First-principles data

WPt2 [Immm, #71], r2SCAN-relaxed structure, a < b < c; r2SCAN; ρλ along the a axis at constant λ: 5.08 ×10⁻¹⁶ Ω m²; product of bulk resistivity and electron mean free path for current along b, with constant mean free path: 11.2 ×10⁻¹⁶ Ω m²; ρ₀λ product along c (constant mean free path approximation): 19.3 ×10⁻¹⁶ Ω m²; ρλ product (constant mean free path, from the direction-averaged conductivity): 8.87 ×10⁻¹⁶ Ω m²
hexafluoroacetylacetone (enol) adsorbed on bare NiSi(010), in the setting Pnma, whose b is the shortest axis, 0.89 intact molecules per nm²; rev-vdW-DF2 (remark: not checked against measurements; may include a relaxation of the slab itself; the thin slab distorts; the surface is metastable, as it has a lower form); adsorption energy (negative if bound): -2.57 eV
aqueous [Cu(C4H5NO4)(H2O)3], octahedral, doublet, ligand bound by 1 amine N and 2 carboxyl O; ligand, in any protonation state: iminodiacetate; ωB97M-V/SMD//B3LYP-D4 with 12 explicit outer waters; net IAO charge on the outer-sphere waters: -0.09 e
Sc vacancy on the Sc/Si-terminated (010) surface of CrB-type ScSi, unreconstructed, termination with the lowest surface energy; RPBE + transition-state theory with r²SCAN vibrations (remark: the same calculation in r2SCAN missed its lab check on pure metals' adatoms); log10[Dd (cm²/s)] along [001] at T = 300 °C: -26.0; log10 of the surface mass-transport diffusivity δD (cm³/s) at 100 °C along [001], stoichiometric crystal: -53.9; log10 of the surface mass-transport diffusivity δD (cm³/s) at 300 °C along [001], stoichiometric crystal: -38.2; log10 of the surface mass-transport diffusivity δD (cm³/s) at 400 °C along [001], stoichiometric crystal: -33.9
*SiClN(CH3)2 → *SiN(CH3)2 + *Cl on Mo3Si(110) (Si-terminated); harmonic transition-state theory on r²SCAN+rVV10//rev-vdW-DF2 (remark: the same calculation in rev-vdW-DF2 missed its lab check on barriers); log10 k_fwd (s⁻¹) at 200 °C: 6.8; log10 k_fwd (s⁻¹) at 300 °C: 8.1; log10 k_fwd (s⁻¹) at 400 °C: 9.1; log10 of the reverse rate constant in s⁻¹ at 300 °C, per site at unit coverages: 10.7
Cu [Fm-3m], in shear on (110) along [001], other stresses relaxed; r2SCAN; strain energy at 1.4% shear strain: 0.7 meV atom⁻¹; strain energy at 3.5% shear strain: 4.0 meV atom⁻¹; strain energy at 7% shear strain: 15.8 meV atom⁻¹; strain energy at 10.5% shear strain: 35.0 meV atom⁻¹; strain energy at 14% shear strain: 60.7 meV atom⁻¹; strain energy at 17.5% shear strain: 91.7 meV atom⁻¹
gas-phase reaction CH2CCHC(CH2)OH → CH2C(OH)CHCCH + H; a collision-limit estimate on ωB97M-V//PBE0-D3(BJ) with Lindemann falloff (remark: not checked against measurements); log10 of an upper bound on the rate constant in s⁻¹ at 300 °C, in 100 Pa of N2: -15.1
reaction ScCp2Cl* → ScCp2* + Cl* on Al/Sc-terminated Al3Sc(111); RPBE//rev-vdW-DF2 (remark: this method puts whole depositions too far uphill); reaction energy relative to isolated adsorbed species, without coadsorbate interactions: 0.45 eV